Simulation summary

Crystal & Case & Functional & Remark & Result \\
\hline
amorphous In-Ga-Zn oxide (In:Ga:Zn = 1:3:6) & O atom (bonded to 2 Ga and 2 Zn; 3.20 Å from the defect) at an O vacancy holding two H (charge 0; as two H on metals; the missing O was bonded to 4 Zn; nearest metals Zn at 1.8 Å, Zn at 2.1 Å, Zn at 2.4 Å, Zn at 2.8 Å and Ga at 3.4 Å) & HSE06 on r2SCAN geometries & such values missed their lab check; a learned potential made the glass & ¹⁷O QCC (C_Q) 3.36 MHz \\
wurtzite ZnO with Ce on 2.08% of the cation sites and compensating vacancies on 2.08% of the cation sites & stress-free, one quasi-random Zn46CeO48 cell, single domain & r2SCAN+rVV10 & not checked against measurements & 33 component of the piezoelectric stress tensor e 1.41 C/m2; 31 component of the piezoelectric stress tensor e -0.50 C/m2; 15 component of the piezoelectric stress tensor e -0.36 C/m2; clamped-film piezoelectric coefficient e31,f -1.19 C/m2 \\
adsorbed CH2C(O)CHCHCHCH on Pt(111) & - & rev-vdW-DF2 & - & sum of net atomic Bader charges over the adsorbate -0.04 e; change in work function due to adsorption of one adsorbate per 1.29 nm² -0.48 eV; upper end of the adsorbate's harmonic vibrational spectrum 3051 cm-1 \\
N vacancy with added OH near the interface of Si3N4 on the polar faces of GaN & 1.4 Å from the Si3N4/Ga-face GaN(0001) interface (interface 1), on the GaN side & HSE & one site in one model; a metastable level; the passivant doesn't stay bonded at the defect; includes a wider rearrangement of the stack; this method missed its lab check & thermodynamic charge-state transition energy (+2/+1) from the valence band top of GaN 2.97 eV; thermodynamic charge-state transition energy (+1/0) from the valence band top of GaN 0.82 eV \\